Computed values

We ran r2SCAN on an O atom (neighbours Ga at 1.90 Å (which has 4 O), In at 2.27 Å (6 O), In at 2.37 Å (4 O), In at 2.40 Å (5 O); 3.03 Å from the defect) at an O vacancy (charge +1; the missing O was bonded to 3 In and 1 Ga; nearest metals In at 1.9 Å, Ga at 2.0 Å, In at 2.7 Å, In at 2.7 Å and In at 3.6 Å) in amorphous indium gallium zinc oxide with an atomic ratio of In:Ga:Zn = 3:1:1 (remark: a learned potential made the glass; this form is never the stable one in HSE06) and found that its local s spin magnetization inside the PAW sphere is 0.006 electrons and its p-orbital spin population in the atom's PAW sphere is 0.058 electrons.
We ran r2SCAN+rVV10//rev-vdW-DF2 on the reaction HF* → F* + H* on Si-terminated C49-TiSi2(021) (axes a < c < b) (remark: the same calculation in rev-vdW-DF2 missed its lab check) and found that its activation energy from the adsorbed reactant is 0.03 eV and its ETS relative to the gas-phase reactant is -0.23 eV.
We ran PBEsol on (0001) cleavage through a layer of substitutional Li on Co sites in Co in P63/mmc, no. 194 (Li areal density 4.78 nm⁻², i.e. 1 per 4 in-plane primitive cells, uncharged cell, interlayer spacing 1.98 Å at the cut) and found that its tensile stress across the cleavage plane when rigidly opened by 2.2 Å is 6.18 GPa.
When the gas-phase reaction Sc(tBu)3 → ScH(tBu)2 + Me2C=CH2 is calculated with transition-state theory on CCSD(T)//PBE0-D3(BJ) (remark: not checked against measurements; the saddle lies below the separated products), the log10(k∞/s⁻¹) at 200 °C is 5.4, the log10(k∞/s⁻¹) at 300 °C is 6.8 and the log10(k∞/s⁻¹) at 400 °C is 7.8.
When SiH3-covered Si-terminated tetragonal MoSi2(112) (surface cell area 1.24 nm²) is calculated with RPBE//rev-vdW-DF2 (remark: not checked against measurements), the mean formation energy per adsorbate at 7.3 per nm², against SiH4(g) and H2(g) is 0.12 eV and the mean formation energy per adsorbate at 9.7 per nm², against SiH4(g) and H2(g) is 0.44 eV.
When methoxo(methyl)bis(methylcyclopentadienyl)hafnium adsorbed on a full inhibitor layer of acetylacetone (enol) (bound by Hacac + NH2* → C5H7O2* + NH3; 3.4 per nm²) on amorphous Si3N4 with surface densities of 4.3 NH2 and 4.3 NH per nm² (surface cell area 1.16 nm², p = 10 Pa) is calculated with transition-state theory on optB88-vdW//r2SCAN+rVV10 (remark: not checked against measurements; one patch of a glass that a learned potential made; the slab has a lower form; with estimated vibrations), the common logarithm of the fraction of sites occupied by the intact molecule at equilibrium at 250 °C, disregarding reactions is -6.0.
We ran optB88-vdW//r2SCAN+rVV10 on the reaction [CH3O3S]* + MoCl5 → Cl* + [CH3O3S]MoCl4 at a full inhibitor layer of methanesulfonic acid (bound by MeSO3H + OH* → CH3SO3* + H2O; 3.4 per nm²), less one molecule per cell, on amorphous SiO2 with 4.1 OH/nm² (1.45 nm² supercell) (remark: not checked against measurements; a higher saddle may lie on the way; from a constrained structure, not a true saddle; one patch of a glass that a learned potential made; the slab has a lower form) and found that its saddle-point energy relative to the isolated reactants is 0.24 eV and its barrier height measured from the adsorbed state is 1.28 eV.
We ran HISS on interstitial O in a-InGaZnO4 at a reduced density of 4.75 g/cm³ (peroxide site, bond lengths at q = 0: O(1)–Zn 2.01 Å, O(1)–In 2.25 Å, O(2)–Ga 1.90 Å, O(2)–In 2.27 Å) (remark: a learned potential made the glass; not checked against measurements, and a related check on crystals missed; a single hole may be bound too weakly; one site in one model; includes a lasting rearrangement of the glass; a lower form of another sort isn't counted) and found that its (0/−1) CTL below the CBM is 0.94 eV, its (−1/−2) CTL below the CBM is 1.68 eV, its (0/−1) CTL above the VBM is 2.51 eV and its (−1/−2) CTL above the VBM is 1.78 eV.
When t-phase HfO2 (P42/nmc) with 6.25% Nd (cation-site basis) and 1.56% compensating O vacancies (O-site basis) (Hf30Nd2O63 SQS supercell, one configuration, matched to the polar phase's (111) plane at +2% biaxial strain, own lowest-energy orientation) is calculated with PBEsol (remark: the same calculation in r2SCAN+rVV10 missed its lab check; the tetragonal cell is distorted, and is tetragonal only on average), the εr^S (static, mean) is 30.8, the static permittivity normal to the film at fixed strain, with its fourfold axis at about 55° to the film's normal is 25.0, the lowest eigenvalue of the clamped static dielectric tensor is 23.4, the median principal value of the static relative permittivity tensor, constant strain is 28.4 and the ε_max^S (static, largest principal value) is 40.5.
We ran HSE06 on Ru_i in Si (charge -1, spin 1/2, about D2d symmetry, nucleus: Si with 4 Si at 2.31 to 2.35 Å, 4.75 Å from the atom with the most spin, mean of 4 alike) and found that its Voronoi spin population of the atom is -0.001 electrons, its integrated s spin density inside the atomic PAW sphere is -0.001 electrons, its p-orbital spin population in the atom's PAW sphere is -0.001 electrons and its d-orbital spin population in the atom's PAW sphere is 0.001 electrons.
We ran CCSD(T)//ωB97X-D3(BJ) on the gas-phase abstraction pathway from IrF6 + SiH3 to IrF5 + SiH3F (remark: the same calculation in ωB97M-V missed its lab check on transition metals' reaction enthalpies; a ground state's spin is unsure; strong spin-orbit coupling is left out) and found that its ΔH_rxn at 298 K is -313.6 kJ/mol.
We ran optB88-vdW//rev-vdW-DF2 on the reaction MoOBr3* → MoBr3* + O* on Mo(111) (remark: the same calculation in rev-vdW-DF2 missed its lab check; only an estimate, as no saddle converged; further bonds break past the saddle) and found that its activation energy from the adsorbed reactant is 0.11 eV.
We ran HSE06 on C on S's site beside C on S's site in the same plane in free-standing monolayer 2H-MoS2 (remark: not checked against measurements) and found that its formation energy when neutral (from graphite and α-S) is 7.94 eV.
When CHCF adsorbed on Ir(111) is calculated with detailed balance with unit sticking on optB88-vdW//rev-vdW-DF2 (remark: the same calculation in rev-vdW-DF2 missed its lab check on binding energies), the log10 k_des(200 °C) in s⁻¹ is -20.2, the log10 k_des(300 °C) in s⁻¹ is -13.6 and the log10 k_des(400 °C) in s⁻¹ is -9.0.
When the gas-phase reaction e + BF3(OH2) → H2O⁺ + BF3 + 2e is calculated with r2SCAN-D4//ωB97X-D3(BJ) (remark: not checked against measurements), the reaction threshold energy from thermochemistry at 0 K is 12.71 eV.
We ran PBEsol on orthorhombic antipolar ZrO2 (space group No. 61, Pbca) containing strontium on 3.12% of its cation sites and charge-balancing oxygen vacancies on 1.56% of its O sites (fully relaxed, single Zr31SrO63 SQS) (remark: not checked against measurements) and found that its smallest of the three pseudocubic lattice parameters is 5.028 Å, its intermediate pseudo-cubic cell parameter is 5.099 Å and its largest pseudocubic lattice parameter is 5.260 Å.